PET-MAD-S 1.6 (machine-learned potential) predicts that NbSi4C5 [P3m1] (remark: doubtful: the cell is unstable against strain in DFT) has a stiffness matrix element C44 of 85.66 GPa.